{"compound": "InPSZn", "space_group": "R3m", "system": "(11-23)-oriented surface", "method": "r2SCAN", "remark": "may be polar", "surface energy [J/m²]": 0.76}
{"compound": "AsSbSe3", "space_group": "Pnma", "system": "(102)-oriented surface", "method": "r²SCAN+rVV10", "surface energy [J/m²]": 0.24}
{"compound": "Rb2S7Sb4", "space_group": "P2_1/c", "system": "(100)-oriented surface", "method": "r²SCAN+rVV10", "surface energy [J/m²]": 0.28}
{"compound": "CoNb3", "space_group": "Pm-3n", "system": "(321)-oriented surface", "method": "r2SCAN", "surface energy [J/m²]": 2.58}
{"compound": "AlGe3Ti2", "space_group": "Amm2", "system": "(113)-oriented surface", "method": "r2SCAN", "surface energy [J/m²]": 1.38}
{"compound": "Cu5Au4Al", "space_group": "P-1", "system": "(001) surface", "method": "r2SCAN", "surface energy [J/m²]": 1.22}
{"compound": "BCo4Y", "space_group": "P6/mmm", "system": "(10-11)-oriented surface", "method": "r2SCAN", "surface energy [J/m²]": 2.16}
{"compound": "ordered Hg0.25Cd0.75S", "space_group": "P-43m", "system": "(210)-oriented surface", "method": "r²SCAN+rVV10", "surface energy [J/m²]": 0.58}
{"compound": "NiSbTi", "space_group": "F-43m", "system": "(100)-oriented surface", "method": "r²SCAN+rVV10", "surface energy [J/m²]": 1.61}
{"compound": "AsLaP4", "space_group": "P2_1/m", "system": "(10-1)-oriented surface", "method": "r2SCAN", "surface energy [J/m²]": 0.72}
{"compound": "CGaHf3", "space_group": "Cmcm", "system": "(010)-oriented surface", "method": "r2SCAN", "surface energy [J/m²]": 2.16}
{"compound": "Ba3LaTl4", "space_group": "P4/mmm", "system": "(104)-oriented surface", "method": "r2SCAN", "surface energy [J/m²]": 0.54}